DFT results

At the r2SCAN+U level, VMnLiCl<sub>6</sub> (Pnn2) shows a volume per atom of 21.3 A^3/atom.
At the DFT (PBE) level, Hf2GeO6 (C2/c) shows a ρ of 8.38 g/cm3, an energy above the convex hull of competing phases of 101 meV atom⁻¹ and an energy of cohesion of 6.67 eV/atom.
At the r2SCAN meta-GGA level, Gd2NH2F (P-3m1) shows a highest magnetic moment on any atom of 6.81 Bohr magnetons, a volume magnetization μ<sub>0M</sub> of 0.00 T and a ferromagnetic stabilization energy relative to the lowest competing magnetic order of -2 meV per magnetic atom.
At the r2SCAN+U level, MnTi<sub>4</sub>P<sub>6</sub>O<sub>24</sub> (R-3) (remark: the magnetic order is undecided) shows a net magnetic moment μ of 0.14 μB/atom.
At the DFT (PBE) level, orthorhombic YMnO3 (Pnma) shows a highest magnetic moment on any atom of 3.02 Bohr magnetons, a volume magnetization μ<sub>0M</sub> of 0.00 T and a ferromagnetic stabilization energy relative to the lowest competing magnetic order of -40 meV per magnetic atom. Experimentally, it has an ordered moment of 3.1 μB (orthorhombic, for Mn, helical magnetic structure, neutron diffraction). Experimentally, YMnO3 (hexagonal, P63cm) has a saturation moment per atom of 0.04 μB (in a saturating field, average per Mn over oxygen-deficient strained film on Al2O3 with coexisting ferromagnetic and antiferromagnetic regions, SQUID magnetometry).
According to r2SCAN+rVV10, Ni(OH)2 (Cm) has a formation energy from the elements of -1.14 eV/atom. Measurements on Ni(OH)2 (P-3m1) find a formation enthalpy of -529.7 kJ/mol (298 K).
According to r2SCAN meta-GGA, Tc<sub>2</sub>PrNaO<sub>6</sub> (Pmn2<sub>1</sub>) has a formation energy from the elements of -2.28 eV/atom.
According to r2SCAN meta-GGA, TaNaN<sub>2</sub> (R-3m) has a formation energy from the elements of -1.13 eV/atom.
According to r2SCAN+rVV10, wurtzite-derived MoZn<sub>3</sub>N<sub>4</sub> has a theoretical minimum direct band gap of 2.71 eV.
At the r2SCAN+U level, FeNi<sub>2</sub>Cl<sub>6</sub> (P4<sub>2</sub>/mnm) shows a maximal altermagnetic spin-splitting energy of 0.36 eV, an average altermagnetic spin splitting of 0.060 eV and an energy of the lowest non-altermagnetic order relative to the lowest altermagnetic order of 17.7 meV per magnetic atom.
According to r2SCAN meta-GGA, AlLi<sub>2</sub>NaH<sub>6</sub> (P2<sub>1</sub>/c) has a theoretical minimum direct band gap of 3.85 eV.
According to r2SCAN meta-GGA, Sr<sub>2</sub>SbI (P6<sub>3</sub>/mmc) has a formation energy from the elements of -1.57 eV/atom.
At the DFT (PBE) level, Na3SbS4 (R3c) shows a net magnetic moment μ of 0.00 μB/atom.
At the HSE06 hybrid DFT level, Hf<sub>3</sub>GeO<sub>8</sub> (I-42m) shows a volume per atom of 10.8 A^3/atom.
At the r2SCAN meta-GGA level, CuLiGe (I4<sub>1</sub>/amd) shows a theoretical band gap of 0.00 eV.
At the DFT (PBE) level, Eu<sub>2</sub>O<sub>2</sub>Br (I4/mmm) shows a volume per atom of 21.8 A^3/atom.
According to r2SCAN meta-GGA, K2Cu3FeS4 (P42/nnm) has a volume per atom of 19.4 A^3/atom.
According to r2SCAN+U, CoFeF6 (P2/c) has a theoretical minimum direct band gap of 2.39 eV.
According to r2SCAN+rVV10, AgSbP<sub>2</sub>Se<sub>6</sub> (P-31c) (species: H2O, start: crystal) has an energy release (−ΔE) on reactive uptake of H<sub>2</sub>O of 0.72 eV per molecule and a first-step H<sub>2</sub>O uptake by mass of 15.9 %.
According to r2SCAN meta-GGA, thallium(I) hexafluorophosphate (Pa-3) has a theoretical band gap of 6.87 eV.
According to r2SCAN+U, NbCrF<sub>6</sub> (P4/mmm) has a formation energy from the elements of -2.97 eV/atom.
According to HSE06 hybrid DFT, CuRbO (I4/mmm) has a theoretical minimum direct band gap of 2.75 eV.
According to r2SCAN meta-GGA, RhBiS (P2<sub>1</sub>3) has a ρ of 9.67 g/cm3 and an energy of cohesion of 4.05 eV/atom. When it is measured, the density is 9.88 g/cm³ (pyrite-type derivative, 298 K, X-ray density).
According to r2SCAN+rVV10, Bi<sub>2</sub>Au<sub>3</sub>NaRb<sub>2</sub> (C2/m) has a volume per atom of 30.0 A^3/atom.